We ran DFT-PBEsol on Ag3 Ta1 (P-6m2, No. 187) and found that its elastic Debye temperature is 240.9 K. We ran DFT-r2SCAN on Hg2 Se1 Te1 Tl4 (P2/m, No. 10) and found that its elastic Debye temperature is 95.42 K. When BaCaV2O7 (C2) is calculated with DFT-PBEsol, the elastic Debye temperature is 321.1 K. We ran DFT-r2SCAN on RaPdCl6 (R-3m) and found that its elastic Debye temperature is 183.6 K.